Calculated properties

Task: estimate the DFT-HSE06 result for the point defect V_O in hexagonal germania (ground-state structure at each charge state q) (remark: not checked against measurements).
Answer: relaxation volume (charge +2, Fermi level at the valence band top) -18.8 Å³, relaxation volume (charge +2, Fermi level at the conduction band bottom) -0.8 Å³, slope of the formation energy with tensile biaxial strain in the (001) plane (charge +2, Fermi level at the valence band top) 112 meV/%, slope of the formation energy with tensile strain under uniaxial stress along [100] (charge +2, Fermi level at the valence band top, minimum over orientations) -38 meV/% and slope of the formation energy with tensile strain under uniaxial stress along [100] (charge +2, Fermi level at the valence band top, maximum over orientations) 100 meV/%

Task: estimate the HSEsol result for the point defect Sn_Hf in m-hafnia (ground-state structure at each charge state q) (remark: not checked against measurements).
Answer: relaxation volume (charge +1, Fermi level at the valence band top) 0.1 Å³ and relaxation volume (charge +1, Fermi level at the conduction band bottom) 1.9 Å³

Q: What does DFT-HSE06 give for the O_As-V_Ga complex in gallium(III) arsenide (ground-state structure at each charge state q)?
A: The relaxation volume (charge -2, Fermi level at the valence band top) is -31.3 Å³, the relaxation volume (charge -2, Fermi level at the conduction band bottom) is -69.1 Å³, the slope of the formation energy with tensile biaxial strain in the (001) plane (charge -2, Fermi level at the valence band top) is 162 meV/%, the slope of the formation energy with tensile strain under uniaxial stress along [110] (charge -2, Fermi level at the valence band top, minimum over orientations) is 48 meV/% and the slope of the formation energy with tensile strain under uniaxial stress along [110] (charge -2, Fermi level at the valence band top, maximum over orientations) is 110 meV/%.

Task: estimate the DFT-HSE06 result for the point defect Al_Si in 3C-silicon carbide (#216) (ground-state structure at each charge state q) (remark: not checked against measurements).
Answer: relaxation volume (charge 0) 3.7 Å³, slope of the formation energy with tensile biaxial strain in the (001) plane (charge 0) -72 meV/%, slope of the formation energy with tensile strain under uniaxial stress along [110] (charge 0, minimum over orientations) -60 meV/% and slope of the formation energy with tensile strain under uniaxial stress along [110] (charge 0, maximum over orientations) -16 meV/%

Task: estimate the DFT-r2SCAN result for the point defect Al_Ge in germanium (ground-state structure at each charge state q).
Answer: relaxation volume (charge -1, Fermi level at the valence band top) 2.3 Å³, relaxation volume (charge -1, Fermi level at the conduction band bottom) -5.1 Å³, slope of the formation energy with tensile biaxial strain in the (001) plane (charge -1, Fermi level at the valence band top) -14 meV/% and slope of the formation energy with tensile strain under uniaxial stress along [110] (charge -1, Fermi level at the valence band top) -7 meV/%

Q: What does DFT-r2SCAN give for the point defect Co_Al in aluminum nitride (ground-state structure at each charge state q) (remark: not checked against measurements)?
A: The relaxation volume (charge -1, Fermi level at the valence band top) is 3.7 Å³, the relaxation volume (charge -1, Fermi level at the conduction band bottom) is -3.0 Å³, the slope of the formation energy with tensile biaxial strain in the (001) plane (charge -1, Fermi level at the valence band top) is -175 meV/% and the slope of the formation energy with tensile strain under uniaxial stress along [100] (charge -1, Fermi level at the valence band top) is -62 meV/%.

Task: estimate the RPBE result for the Ag_Nb-V_Nb complex in niobium metal (most stable configuration on the diffusion path) (remark: a rival form or path lies close; the same calculation in PBEsol missed its lab check).
Answer: relaxation volume -7.8 Å³

Q: What does HSEsol give for the point defect La_Zr in zircon (ZrSiO4) (ground-state structure at each charge state q) (remark: not checked against measurements)?
A: The relaxation volume (charge 0) is 17.5 Å³.

Task: estimate the RPBE result for the point defect Pt_Ni in B2 nickel monoaluminide (remark: not checked against measurements).
Answer: relaxation volume 5.7 Å³, slope of the formation energy with tensile biaxial strain in the (001) plane -37 meV/% and slope of the formation energy with tensile strain under uniaxial stress along [100] -11 meV/%

Task: estimate the DFT-r2SCAN result for off-center O on the Ni site in orthorhombic dinickel silicide (#62) (4c Ni position, closest atom Si at 2.29 Å) (remark: another form has nearly the same energy).
Answer: relaxation volume (192-site supercell) 3.4 Å³, distance from the defect atom to the nearest Si atom 1.68 Å, displacement of the O defect atom from the center of its site 1.03 Å and Bader charge of the O defect atom -1.61 e

Task: estimate the DD-r2SCAN result for the F_O-Na_Zn complex in zinc(II) oxide (ground-state structure at each charge state q) (remark: not checked against measurements).
Answer: relaxation volume (charge 0) 7.4 Å³, slope of the formation energy with tensile biaxial strain in the (001) plane (charge 0) -93 meV/%, slope of the formation energy with tensile strain under uniaxial stress along [100] (charge 0, minimum over orientations) -28 meV/% and slope of the formation energy with tensile strain under uniaxial stress along [100] (charge 0, maximum over orientations) -21 meV/%

Task: estimate the DFT-r2SCAN result for the point defect Cl_i in cubic purple gold (#225) (another low-energy configuration, Cl with 2 Al and 2 Au neighbors and 1.67 Å from the closest Al site of the perfect crystal, host Al pushed off-site) (remark: rough, from a coarse k-mesh).
Answer: relaxation volume 25.1 Å³